With PBE+D3(BJ), we obtain for Cd2Zr2P3Cl3 (C2/m) a formation energy from the elements of -0.8 eV/atom.
With RPBE, we obtain for orthorhombic Ge2Si (#31) (remark: doubtful: it includes the strain energy of another functional's geometry) a formation energy from the elements of 0.1 eV/atom.
With GGA-PBE, we obtain for Pt2Ge3 (Pnma) (remark: doubtful: it includes the strain energy of another functional's geometry) a formation energy from the elements of -0.4 eV/atom.
Calculations on trigonal ordered GaP0.5Sb0.5 (#156) with MACE-MPA-0 (machine-learned potential) yield a formation energy from the elements of -0.2 eV/atom.
With GGA-PBE, we obtain for monoclinic YAl5N6 (#10) a formation energy from the elements of -1.1 eV/atom.
With GGA-PBE, we obtain for rhombohedral BaCeO2F2 (#160) a formation energy from the elements of -3.5 eV/atom.
Calculations on rhombohedral TiAlGa2O6 (#146) with RPBE (remark: doubtful: it includes the strain energy of another functional's geometry) yield a formation energy from the elements of -2.1 eV/atom.
With GGA-PBEsol, we obtain for orthorhombic TaTiNb2O8 (#47) (remark: doubtful) a formation energy from the elements of -2.8 eV/atom.